- reaction Ru(Me-amd)2(CO)2* + H* → Ru(Me-amd)(CO)2* + HMe-amd* on Ru(10-15) precovered with 11.8 H per nm², 1.69 nm² cell, HMe-amd: N,N'-dimethylacetamidine, Me-amd: N,N'-dimethylacetamidinate: optB88-vdW//rev-vdW-DF2 (remark: the same calculation in rev-vdW-DF2 missed its lab check on clean surfaces' barriers; an adsorbed state may be short-lived; the barrier may be far too high, as the path may not begin at the reactant's lowest pose; the barrier may be too low, as DFT didn't follow the whole path; DFT didn't follow the whole path) E_TS − E_IS, with the reactants adsorbed separately as the initial state 1.97 eV